Calculated properties

HfF4(100), reaction Hf(en)* + 4 F* → Hf vacancy + HfF4(en)(g) (en = ethylenediamine) at a top Hf atom (originally bonded to 6 F), 1.52 nm² cell by rev-vdW-DF2//r2SCAN+rVV10 (remark: not checked against measurements) => E_des of the etch product 3.51 eV
quartz (silicon dioxide) (space group P3₂21), As_Si–Ga_Si pair, charge +1, spin 1/2, about C1 symmetry, nucleus: O with 1 Si at 1.60 Å and 1 Ga at 1.75 Å, 3.01 Å from the atom with the most spin by r2SCAN on HSE06 geometries (remark: HSE06, which gave the structure, may spread the hole too far) => oxygen-17 quadrupole coupling constant (QCC) -5.01 MHz, Voronoi atomic spin population ρ 0.050 electrons
amorphous In-Ga-Zn oxide (In:Ga:Zn = 2:1:3), O atom (bonded to 4 Zn at 1.91 to 2.07 Å), defect-free, quenched sample 4 by HSE06 on r2SCAN geometries (remark: such values missed their lab check; a learned potential made the glass; the sign means little, as η is near 1) => C_Q(¹⁷O) -1.49 MHz
a Ga vacancy near the interface of SiO2 on the polar faces of GaN, 3.3 Å into the GaN from interface 1, the Ga face, (0001), of GaN against SiO2, at a site bonded to 4 N by HSE06 (remark: one site in one model; the defect moves or rebonds away from this site; not converged with the cell's size; this method missed its lab check) => Hubbard U of the defect level, U_eff, with q = +3 as the middle charge state 0.99 eV
surface-hydroxylated m-ZrO₂(1̄11) (4.5 OH_br/nm²), Hf atom (in C16H41HfN4; bonded to 4 N, and to O of the surface) of reacted Hf(NEt2)4 (turned into C16H41HfN4 (with H from the slab, on O)), coverage 0.56 per nm² by r2SCAN on r2SCAN+rVV10 geometries (remark: other products may be lower) => ground-state partial charge on Hf from Bader analysis 2.40 e, final-state Bader charge of Hf, including the core-hole charge 2.40 e, core-hole-induced increase in the adsorbate's Bader electron count (overestimates CT) 0.14
MgAl2O4 spinel (space group Fd-3m), interstitial Co, with the pure elements as reservoirs by HSE06 (remark: a lower state may be missing; a hybrid suits this metal reservoir poorly; not checked against measurements) => E_form (E_F at midgap) 3.79 eV, most stable charge state with the Fermi level at midgap 2 e, charge-state +3 formation energy (E_F at the VB maximum) -4.31 eV, charge-state +2 formation energy (E_F at the VB maximum) -3.39 eV, charge-state +1 formation energy (E_F at the VB maximum) 0.51 eV, charge-state 0 formation energy (E_F at the VB maximum) 6.85 eV
formation of Ta(CH₃)₃Cl and SiCl₄ from Ta(CH₃)₃Cl₂ and SiCl₃ via gas-phase abstraction by CCSD(T)//ωB97X-D3(BJ) (remark: the same calculation in ωB97M-V missed its lab check on transition metals' reaction enthalpies; strong spin-orbit coupling is left out) => H(products) − H(reactants) at 298 K -29.3 kJ mol⁻¹
a-InGaZnO (In:Ga:Zn = 1:4:1), O atom (neighbours Ga at 1.88 Å (which has 4 O), Ga at 1.93 Å (4 O), In at 2.31 Å (6 O); 2.22 Å from the defect) at an O vacancy (charge +2; the missing O was bonded to 1 Ga and 2 Zn; nearest metals Ga at 2.2 Å, Zn at 2.4 Å, Zn at 2.6 Å, Ga at 3.2 Å and Ga at 3.5 Å) by HSE06 ΔSCF on r2SCAN geometries (remark: not checked against measurements; a learned potential made the glass; includes a lasting rearrangement of the glass; without the cell's charged background, about 0.2 eV higher per unit of positive charge) => ΔE_B(O 1s) with respect to the pristine-film O average 0.04 eV
clean anatase TiO₂ (101) surface, reaction AlMe2(OiPr) → AlMe(OiPr)* + Me* (dissociative adsorption), 1.16 nm² cell by r2SCAN+rVV10 (remark: so low a frequency is only rough) => lower bound on the imaginary frequency of the transition state 76 cm^-1
CO adsorbed on Ge(100)-(2×1), with one SH and one H on each dimer, and every SH on the same side of the row, coverage 0.78 per nm², intact by ωB97M-V//r2SCAN+rVV10 (remark: not checked against measurements) => adsorption energy E_ads (negative = exothermic) -0.15 eV
pristine (010) facet of β-phase Ga₂O₃, F atom (bonded to C; F-C 1.33 Å; one of 3 alike) of intact adsorbed hexafluoroacetylacetone (enol), coverage 0.73 per nm² by r2SCAN+rVV10 (remark: the surface is metastable, as it has a lower form; at best metastable, as a reacted form is lower; a bond of the surface opens) => z − z(top heavy atom of the adsorbate-free surface) 3.8 angstrom
the reaction Ru(chd)(CO)3* → Ru(cyclo[CH2CHCHCHCHCH])(CO)3* + H* on Ru(10-15) precovered with 5.9 CO per nm², 1.69 nm² cell, chd: 1,3-cyclohexadiene by RPBE//rev-vdW-DF2 (remark: the barrier may be far too high, as the path may not begin at the reactant's lowest pose; any barrier to entering the layer is left out) => apparent activation energy relative to the gas-phase reactant 1.75 eV
m-HfO₂(1̄11) surface without adsorbates, band of the Hf-N stretch of N bonded to two C and Hf (mixed with the torsion of CH3 bonded to N; one mode per cell) at the reacting site after the step SiMe2(NMe2)2 → SiMe2(NMe2)* + NMe2*, 1.3 nm² cell by rev-vdW-DF2 (remark: the product may have lower forms) => mean length of the bonds involved in the stretch 2.088 angstrom
a-GeSe₂, reaction Ge-Se + H2S → Ge-SH + H-Se of one molecule with one Ge-Se bond, at one 2.39 Å bond picked as typical, with the attacked Ge bonded to 4 Se, and the leaving Se to 2 Ge at an angle of 80° to the bond by PBE0-D3(BJ) on r2SCAN+rVV10 geometries (remark: the same calculation in r2SCAN+rVV10 missed its lab check on reaction energies; a learned potential made the glass) => net reaction energy E_rxn (reference: molecule in vacuum and empty glass matrix, negative values favorable) 0.32 eV
tetragonal (P42/nmc) Hf0.25Zr0.75O2 with Sr on 6.25% of the cation sites and compensating vacancies on 3.12% of the O sites, stress-free, one quasi-random Zr23Hf7Sr2O62 cell by r2SCAN+rVV10 (remark: the tetragonal cell is distorted, and is tetragonal only on average; nearer to cubic than to tetragonal) => Q_Bader(Sr), mean 1.61 e, Q_Bader(Zr), mean 2.69 e, Q_Bader(Hf), mean 2.72 e, Q_Bader(O), mean -1.36 e
titanium (space group P6₃/mmc), Ir_Ti by RPBE on r2SCAN geometries (remark: not checked against measurements) => E_sol(Ir) vs. bulk Ir -1.15 eV
C11b MoSi2(110) / 1 atomic plane of rock-salt TiN(001) / C11b MoSi2(110) junction, listed from the bottom up, matched at 6:12:6 surface cells, strained by up to 2.5%, each crystal's close-packed rows turned from the last one's by 3° then 3° by r2SCAN (remark: this method missed its lab check; an idealized interface; a layer is distorted or partly rebuilt) => W_ad of the TiN on the lower MoSi₂ 1.86 J m⁻²
amorphous In-Ga-O with In:Ga = 2:1, In atom (with a share of the trapped electrons; neighbours O at 2.22, 2.26, 2.28 and 2.49 Å; nearest metal Ga at 2.80 Å; 2.67 Å from the defect) at interstitial H (charge -1; as a hydroxyl; nearest metals Ga at 2.5 Å, In at 2.7 Å, In at 2.8 Å, In at 3.0 Å and In at 3.1 Å) by LAK ΔSCF on r2SCAN geometries (remark: not checked against measurements; a learned potential made the glass; it may ionize in a larger cell; metals trap two of the electrons, and in HSE06 such forms are almost never as stable as charge +1; includes a lasting rearrangement of the glass; without the cell's charged background, about 0.2 eV higher per unit of positive charge) => ΔE_B(In 3d) with respect to the pristine-film In average -0.05 eV
TiC (space group Fm-3m), Ge migration by the vacancy mechanism, on C's site, paired with a vacancy of C by PBEsol on r2SCAN geometries (remark: not checked against measurements) => binding energy of the solute–vacancy pair (positive values mean binding) 0.09 eV
BSG dielectric containing four boron atoms per 15 silicon atoms (represented by Si₃₀B₈O₇₂), one He atom, at one cell's lowest site, centred 3.18 Å from the nearest atom of the undisturbed glass, closest contact He to O 3.19 Å by r2SCAN+rVV10 (remark: not checked against measurements; the glass is a bond-switching model) => E_sol (vs. free gas, < 0 if bound) -0.05 eV, zero-point energy correction to the solution energy 0.01 eV
A-type lanthanum(III) oxide, V_O–Hᵢ pair, charge -3, spin 1, on the O site with 4 La at a mean 2.39 Å, about C3v symmetry, nucleus: La with 7 O at 2.34 to 2.76 Å, 4.02 Å from the atom with the most spin, mean of 6 alike by HSE06 (remark: hardly checked against measurements for such a metal; not fully relaxed; the orbital term is left out, and may be large; the isotropic part lacks core polarization) => A_iso(¹³⁹La) 2.90 MHz, lanthanum-139 axial hyperfine parameter b (with A∥ = a + 2b) 0.12 MHz
tungsten silicide (space group I4/mmm), iridium diffusion via vacancies, starting from Ir on Si's site and a vacancy of Si, whose lowest pair has Ir moved to W's site by r2SCAN (remark: not checked against measurements; an upper bound; sensitive to the numerical settings; activation energies built on it missed their lab check) => activation energy for migration within the (001) plane 1.27 eV, E_m (3D), upper bound 3.59 eV, highest transition-state energy among the impurity hops, referenced to the ground-state impurity–vacancy complex 0.68 eV
hexagonal 2H-MoSe₂ (P63/mmc) with Mo sites 4.17% occupied by Re (6.7×10²⁰ dopants/cm³), bulk layered crystal, periodic array of neutral dopants, at the undoped r2SCAN+rVV10 lattice, no spin-orbit coupling by HSE06 on r2SCAN+rVV10 geometries (remark: not checked against measurements; the sampled k-points may miss some valleys) => Fermi energy measured from the bottom of the conduction band in the dopant-free host with as many added electrons and a uniform neutralizing background 0.145 eV
decomposition of adsorbed CH₂C to adsorbed CH₂ and adsorbed atomic carbon on Si/Ti-terminated Ti₅Si₃(0001) by r2SCAN+rVV10//rev-vdW-DF2 (remark: the same calculation in rev-vdW-DF2 missed its lab check; run without spin, with rev-vdW-DF2's change with spin added; the program warned about an electronic state; an adsorbed atom has sunk below the surface) => reaction barrier measured from the adsorbed reactant 0.19 eV